DFT results

Within GGA-PBEsol, RbLiGeF6 (space group P312) is found to have an isotropic shear modulus μ (Hill approximation) of 13.41 GPa, a Young's modulus (Voigt–Reuss–Hill average) of 34.69 GPa, a C11 of 49.10 GPa, a C12 of 20.04 GPa and a C13 of 17.16 GPa.
P2 S1 Te2 (space group No. 166) was studied in PET-OMat-S+D3(BJ) (machine-learned potential), where its isotropic shear modulus μ (Hill approximation) equals 41.23 GPa, its Young's modulus (Voigt–Reuss–Hill average) equals 97.65 GPa, its C11 equals 118.8 GPa, its C12 equals 24.84 GPa, its C13 equals 20.41 GPa and its C33 equals 97.37 GPa.
Al1 In1 Te2 (space group No. 140) was studied in GGA-PBEsol, where its isotropic shear modulus μ (Hill approximation) equals 18.75 GPa, its Young's modulus (Voigt–Reuss–Hill average) equals 46.30 GPa, its isotropic Poisson ratio (VRH) equals 0.235, its polycrystalline P-wave velocity equals 3.081 km s⁻¹, its transverse elastic wave velocity in the polycrystal equals 1.813 km s⁻¹ and its Debye characteristic temperature from elastic data equals 195.0 K.
IrPSe (space group P213) was studied in PET-OMat-S (machine-learned potential), where its isotropic shear modulus μ (Hill approximation) equals 112.7 GPa, its Young's modulus (Voigt–Reuss–Hill average) equals 278.0 GPa, its C11 equals 371.6 GPa, its C12 equals 74.74 GPa, its C44 equals 93.65 GPa and its isotropic Poisson ratio (VRH) equals 0.233.